Computed values

Crystal  System  Method  Remark  Change in oxygen K-edge X-ray absorption onset energy from that of the same atom without the defect [eV]  O K-edge XANES centroid shift (same atom, with defect minus without) [eV]
amorphous In-Zn oxide (In:Zn = 2:1)  O atom (neighbours Zn at 1.93 Å (which has 4 O), Zn at 2.07 Å (3 O), In at 2.16 Å (6 O), In at 2.41 Å (6 O); 3.54 Å from the defect) at an O vacancy (charge 0; the missing O was bonded to 1 In and 2 Zn; nearest metals Zn at 1.7 Å, In at 1.8 Å, Zn at 2.4 Å, In at 3.5 Å and In at 3.5 Å)  r2SCAN with a full core hole  such values missed their lab check; a learned potential made the glass; includes a lasting rearrangement of the glass  0.53  0.02
amorphous oxide with a metal composition of In:Ga:Zn = 10:1:1  O atom (neighbours Ga at 1.81 Å (which has 4 O), Zn at 1.88 Å (4 O), In at 2.15 Å (5 O); 3.6 Å from the defect) at an O vacancy (charge 0; the missing O was bonded to 2 In and 1 Ga; nearest metals In at 1.7 Å, Ga at 1.8 Å, In at 2.6 Å, Zn at 3.7 Å and Ga at 3.8 Å)  LAK with a full core hole on r2SCAN geometries  such values missed their lab check; a learned potential made the glass  0.09  0.12
amorphous oxide with a metal composition of In:Ga:Zn = 1:3:6  O atom (neighbours Ga at 1.86 Å (which has 4 O), Ga at 1.89 Å (4 O), In at 2.17 Å (7 O); 3.36 Å from the defect) at an O vacancy (charge +2; the missing O was bonded to 1 Ga and 2 Zn; nearest metals Zn at 2.3 Å, Zn at 2.4 Å, Zn at 2.9 Å, Ga at 3.0 Å and Ga at 3.1 Å)  r2SCAN with a full core hole  such values missed their lab check; a learned potential made the glass; includes a lasting rearrangement of the glass  0.26  -0.28
amorphous indium zinc oxide with an atomic In:Zn ratio of 5:1  O atom (neighbours In at 2.11 Å (which has 5 O), In at 2.13 Å (6 O), In at 2.30 Å (5 O), In at 2.38 Å (6 O); 1.7 Å from the defect) at an O vacancy (charge +2; the missing O was bonded to 3 In; nearest metals In at 2.0 Å, In at 2.3 Å, In at 2.7 Å, In at 3.2 Å and In at 3.3 Å)  r2SCAN with a full core hole  such values missed their lab check; a learned potential made the glass  0.03  -0.77
amorphous In-Ga oxide (In:Ga = 1:5)  O atom (neighbours Ga at 1.91 Å (which has 5 O), In at 2.12 Å (6 O), In at 2.13 Å (5 O); 2.78 Å from the defect) at an O vacancy (charge 0; the missing O was bonded to 1 In and 2 Ga; nearest metals In at 1.5 Å, Ga at 1.8 Å, Ga at 2.5 Å, Ga at 3.4 Å and Ga at 3.7 Å)  r2SCAN with half a core hole  such values missed their lab check; a learned potential made the glass  -0.64  0.19
InGaZnO4 (amorphous, low density, 5.53 g/cm³)  O atom (neighbours Ga at 2.00 Å (which has 5 O), In at 2.11 Å (4 O), Zn at 2.14 Å (4 O), In at 2.26 Å (5 O); 2.76 Å from the defect) at an O vacancy (charge +2; the missing O was bonded to 2 In, 1 Ga and 1 Zn; nearest metals Ga at 2.0 Å, Zn at 2.0 Å, In at 2.2 Å, In at 2.7 Å and In at 2.8 Å)  r2SCAN with a full core hole  such values missed their lab check; a learned potential made the glass  0.25  -0.15
amorphous In-Zn oxide (In:Zn = 1:1)  O atom (of a hydroxyl; neighbours Zn at 2.06 Å (which has 5 O), Zn at 2.14 Å (6 O), In at 2.18 Å (6 O); H at 0.972 Å; 0.97 Å from the defect) at interstitial H (charge +1; as a hydroxyl; nearest metals Zn at 2.5 Å, Zn at 2.5 Å, Zn at 2.5 Å, In at 2.7 Å and In at 2.8 Å)  LAK with a full core hole on r2SCAN geometries  such values missed their lab check; a learned potential made the glass; includes a lasting rearrangement of the glass  1.64  0.88
amorphous oxide with a metal composition of In:Ga:Zn = 2:3:1  O atom (of a hydroxyl; neighbours Ga at 2.03 Å (which has 5 O), Ga at 2.05 Å (6 O), Ga at 2.28 Å (6 O); H at 0.978 Å; 0.98 Å from the defect) at interstitial H (charge +1; as a hydroxyl; nearest metals Ga at 2.4 Å, Ga at 2.5 Å, In at 2.7 Å, Ga at 2.9 Å and Ga at 3.0 Å)  r2SCAN with a full core hole  such values missed their lab check; a learned potential made the glass  1.58  0.52